Calculated properties

r2SCAN+rVV10 run on chlorinated m-HfO2(-111) with 9.2 Cl/nm², top Hf atom (originally bonded to 4 O and 3 Cl) carrying 3 OH (the surface has 3 Cl fewer), cell area 1.31 nm² (remark: a state may be metastable; includes the strain of a crowded layer) finished: Bader charge on Hf = 2.73 e, Q_Bader(ligands, total) = -2.02 e, Hf atom outward displacement = 0.25 Å, bond length from the Hf atom to its nearest bonded surface atom = 2.10 Å, no. of Hf-surface bonds left = 4
r2SCAN+rVV10 run on HfF4(100), top Hf atom (originally bonded to 6 F) carrying 4 CF3COO (the surface has 4 F fewer), cell area 1.52 nm² (remark: a state may be metastable) finished: Bader charge on Hf = 2.94 e, Q_Bader(ligands, total) = -2.81 e, Hf atom outward displacement = 0.13 Å, bond length from the Hf atom to its nearest bonded surface atom = 2.03 Å, no. of Hf-surface bonds left = 5